| Crystal | Space group | System | measured | Functional | Remark | Electron affinity [eV] |
|---|---|---|---|---|---|---|
| ordered PtS0.5Se1.5 | - | neutral Pt_Se center (site 1 of 2) in a sheet, 24 atoms per supercell | - | HISS | doubtful | 4.31 |
| rhombohedral TeO3 | #167 | (10-10) surface, film thickness 5.7 Å | - | HISS | - | 7.26 |
| tetragonal Li3UO4 | #139 | (100) surface, film thickness 11.1 Å | - | DFT-HSE06 | - | 1.48 |
| KGaH2 | Cmcm | (001) surface, 4.5 Å film | - | DFT-PBEsol | - | 1.78 |
| tetragonal ordered Zr0.5Ti0.5O2 | #109 | (110) surface, film thickness 4.7 Å | - | HSEsol | - | 3.40 |
| orthorhombic NaO | #71 | (010) surface, film thickness 4.8 Å | - | DFT (LDA) | - | 2.19 |
| scheelite-type BaWO4 | I41/a | (001) surface, 12.5 Å film | - | rSCAN | - | 2.29 |
| CsHSe | R3m | (11-20) surface, 16.8 Å film | - | HLE17 | - | 1.66 |
| MgCd2HgTe4 | P3m1 | (11-20) surface, 6.9 Å film | - | DFT-HSE06 | - | 3.48 |
| tetragonal SrHI | #129 | nanosheet, 2 ML | - | HISS | - | 2.21 |
| orthorhombic NaAgN2O4 | #43 | (100) surface, film thickness 5.8 Å | - | DFT-r2SCAN | doubtful: the cells may differ in a second way, such as a distortion that only some of them made, so their differences needn't come from the stated change | 3.55 |
| trigonal Rb2LiCrI6 | #164 | (10-10) surface, film thickness 13.6 Å | - | r2SCAN+rVV10 | - | 4.07 |
| rhombohedral Sc2Te3 | #148 | (11-20) surface, film thickness 10.6 Å | - | DFT-PBEsol | - | 4.95 |
| monoclinic IrInO4 | #14 | (001) surface, film thickness 7.8 Å | - | r2SCAN+SOC | - | 5.78 |
| Mo2N3 | Cm | (010) surface, 4.3 Å film | - | HISS | - | 3.68 |
| tetragonal BeHg3S4 | #121 | (100) surface, film thickness 11.2 Å | - | N12 | - | 5.23 |
| orthorhombic Cd3Zn2S2Te3 | #44 | (100) surface, film thickness 6.4 Å | - | DFT-HSE06 | - | 3.68 |
| monoclinic Sr2Nb2O7 | #12 | (110) surface, film thickness 5.6 Å | - | rMS-RPBEl | - | 1.75 |
| Na2Fe2OSe2 | I4/mmm | (100) surface, 8.0 Å film | - | DFT-HSE06 | doubtful | 2.78 |
| triclinic ScSeS | #2 | (110) surface, film thickness 11.5 Å | - | DFT (LDA) | - | 4.67 |
| trigonal SrPbZn2O2S2 | #156 | nanosheet, 1-layer slab | - | DFT (LDA) | doubtful | 6.10 |
| HfGeO4 | P-421m | (100) surface, 4.6 Å film | - | TASK | - | 3.38 |
| rhombohedral CdS | #160 | (11-20) surface, film thickness 8.2 Å | CdS (P63mc): electron affinity = 4.5 eV (n-type) | DFT-PBEsol | - | 4.28 |
| orthorhombic CaO4Cl2 | #68 | nanosheet, 2 ML | - | rMS-RPBEl | - | 1.09 |